DFT results

MS-B86bl gives Cd₂Si₂As₃N [C2] (remark: doubtful: it includes the strain energy of another functional's geometry) an energy of mixing ΔE_mix (reference states: CdSiAs₂ and CdSiN₂, both in space group I4̄2d) of 96.81 meV atom⁻¹.